monoclinic YScIn2N4 (Cm) by GGA-PBEsol → effective mass of electrons 0.16 m₀
Sr4BeCdP2As2 (Pm) by GGA-PBEsol → effective mass of electrons 0.73 m₀
monoclinic BaCaPtO3 (C2/m) by GGA-PBEsol (remark: doubtful) → effective mass of electrons 0.40 m₀
CsMgSbCl6 (P312) by v2-sregTM → effective mass of electrons 1.40 m₀
CsTlGeCl5Br (Imm2) by r²SCAN → effective mass of electrons 0.54 m₀
monoclinic SrCaMgSe3 (C2/c) by LDA → effective mass of electrons 0.19 m₀
tetragonal CaWSe2O2 (I41) by TASK → effective mass of electrons 1.15 m₀
Ba3Ca2Bi2O2 (P-4m2) by vdW-DF3-opt2 → effective mass of electrons 0.19 m₀
CoPS (Pmn21) by HSE06 (remark: doubtful) → effective mass of electrons 0.66 m₀
monoclinic In2Al2PSbAs2 (Pm) by GGA-PBEsol → effective mass of electrons 0.07 m₀
monoclinic BaNb2O6 (barium metaniobate) (C2/m) by GGA-PBEsol → effective mass of electrons 1.03 m₀
trigonal K3Lu3SeS5 (P31m) by r²SCAN → effective mass of electrons 0.58 m₀